compound & space group & functional & energy of mixing from Tl2TeCl4I2 and Tl2TeCl4Br2 in the I4/m structure [meV/atom] \\
\hline
Tl$_{2}$TeCl$_{4}$IBr & I4 & HSE06 & 2.653 \\